[HSE06] monoclinic HfO2 (P21/c), Ti on Hf's site, charge +1, spin 1/2, about C1 symmetry, nucleus: O with 1 Ti at 1.88 Å and 2 Hf at 2.16 to 2.21 Å, 2.6 Å from the atom with the most spin: a_iso(¹⁷O) = -14.1 MHz, anisotropic ¹⁷O hyperfine coupling constant b (A∥ = a + 2b) = -14.0 MHz, nuclear quadrupole coupling constant of ¹⁷O = -2.03 MHz, EFG asymmetry (Vxx − Vyy)/Vzz = 0.79, local spin population from Voronoi analysis = 0.083 electrons, net s-electron spin within the atom's projector augmented-wave sphere = 0.002 electrons